Calculated properties

At the r2SCAN+rVV10 level, a disordered solid solution of CdSe0.486S0.514 (space group F-43m, no. 216) shows a mixing energy per atom (ΔE_mix) of 3.7 meV atom⁻¹, an interaction parameter Ω of 0.029 eV per shared site, a crystal density of 5.22 g cm⁻³ and a V/V_Vegard − 1 of -0.1 %. At the r2SCAN level, a disordered solid solution of TiO1.938Se0.062 (space group Pbca, no. 61) shows a mixing energy per atom (ΔE_mix) of 53.5 meV atom⁻¹, an interaction parameter Ω of 2.652 eV per shared site, a crystal density of 4.18 g cm⁻³ and a V/V_Vegard − 1 of 0.7 %. According to r2SCAN, a disordered solid solution of Mg0.5Y0.5S (space group Fm-3m, no. 225) has a mixing energy per atom (ΔE_mix) of 78.4 meV atom⁻¹, an interaction parameter Ω of 0.627 eV per shared site, a crystal density of 3.75 g cm⁻³ and a V/V_Vegard − 1 of 1.6 %. According to r2SCAN+rVV10, a disordered solid solution of Cd0.625Ag0.375S (space group P6_3mc, no. 186) has a mixing energy per atom (ΔE_mix) of 41.1 meV atom⁻¹, an interaction parameter Ω of 0.351 eV per shared site, a net magnetic spin moment μ_spin of 0.00 Bohr magnetons per atom, a crystal density of 4.94 g cm⁻³ and a V/V_Vegard − 1 of 0.4 %.